First-principles data

crystal; symmetry; case; theory; computed band gap [eV]
SnSi5C4Ge2; P3m1; -1.5% uniaxial strain along [1-100]; vdW-DF-cx; 0.00